Calculated properties

With evGW0@r²SCAN, we obtain for Cs5AuO2Se (P4/mmm) a computed Eg of 2.32 eV.

With HSE06+D3, we obtain for C5H4N2O2 (P21/m) (uniaxial strain ε = -1% along [010]) a computed Eg of 4.39 eV.

Calculations on body-centered cubic Nb (+1.6% (110) biaxial strain, out-of-plane dimension fixed) with HSE yield a computed Eg of 0.00 eV. In the lab, unstrained Nb (Im-3m) shows a band gap of 0 eV (a metal, no gap).

Calculations on O7Y2Zr2 (Fd-3m) (uniaxial strain ε = +1.2% along [001]) with HSE yield a computed Eg of 4.47 eV.